Computed values

ilmenite cadmium metastannate, (11-20)-oriented surface, 8.2 Å film by PBE0 -> computed band gap Eg 3.4 eV; vs measured: bulk CdSnO3 (ilmenite, R-3): band gap = 3.07 eV
GeN4Si2 (P2_1/m), (010)-oriented surface, 4.5 Å film by HSE06@PBE -> computed band gap Eg 1.8 eV